Computed values

quadruple perovskite Fe4CdCu3O12 by r2SCAN+U => logarithmic volume derivative of the magnetic moment 0.19, inverse volume compressibility 203 GPa
triclinic Co2CuBaF8 (space group P-1) by r2SCAN+U => stiffness coefficient c45 7.2 GPa, stiffness coefficient c46 0.2 GPa, stiffness coefficient c56 5.8 GPa
monoclinic Cu2CeLi2S4 (space group C2/m) by DFT-r2SCAN => electron effective mass 24.00 m_0
NaLi3Mg4F12 (space group Im-3) by DFT-HSE06 => computed minimum direct band gap 9.72 eV, computed band gap with SOC 9.63 eV
tetragonal CuPt4Sr2P3 (space group P-4m2) by DFT-r2SCAN => interband imaginary permittivity ε″ at 3 eV 9.8, interband imaginary permittivity ε″ at 5 eV 5.7
orthorhombic CrNaRb2OF5 (space group Fmm2) by r2SCAN+U => nearest-neighbour bond length d(Cr–O) 1.68 Å, nearest-neighbour bond length d(Cr–F) 1.89 Å, nearest-neighbour bond length d(Na–F) 2.28 Å, nearest-neighbour bond length d(Rb–F) 2.92 Å
HfZrRh2Sb2 (space group R3m) by DFT-r2SCAN => E_hull 0.0 meV per atom, crystal binding energy relative to isolated atoms 5.77 eV/atom, crystal density 9.64 g/cm3, SOC-corrected formation energy -1.094 eV/atom
monoclinic MnBi4Se7 (space group C2/m) by r2SCAN+rVV10 => stiffness coefficient c11 64.7 GPa, stiffness coefficient c12 29.6 GPa, stiffness coefficient c13 24.3 GPa, stiffness coefficient c22 87.4 GPa, stiffness coefficient c23 20.1 GPa, stiffness coefficient c33 64.3 GPa
rhombohedral GaGdF6 (space group R-3) by r2SCAN with spin–orbit coupling => spin magnetisation 0.67 T
monoclinic Ga3Zn2Ba3 (space group C2/m) by DFT-r2SCAN => atomic volume 29.9 Å³ per atom
hexagonal Al3ZnPd2Hf3 (space group P-62m) by DFT-r2SCAN => electric field gradient Vzz at Al -1.52 ×10²¹ V/m², EFG asymmetry parameter η at the Al site 0.35, Al quadrupolar coupling constant CQ (absolute value) 5.38 MHz, highest ν_NQR(Al) 1.58 MHz
monoclinic ZrRb3Te3 (space group C2/m) by r2SCAN+rVV10 => computed electronic band gap 0.82 eV
Cu8Zn2Si (space group C2/m) by DFT-r2SCAN => formation energy -0.07 eV/atom
cubic NaAsF6 (space group Fm-3m) by DFT-r2SCAN => incompressibility 26 GPa
Zr2Nb4C3P3 (space group C2/c) by DFT-r2SCAN => 4d orbital population per Zr atom (occupied states) 3.0, 4d orbital population per Nb atom (occupied states) 4.1, 2p orbital population per C atom (occupied states) 3.2, C 2p-band center vs. EF (occupied states) -4.17 eV, 3p orbital population per P atom (occupied states) 3.7, P 3p-band center vs. EF (occupied states) -3.81 eV
Sr2FeN2 (space group P-1) by DFT-r2SCAN => magnetic moment per atom 0.08 Bohr magnetons per atom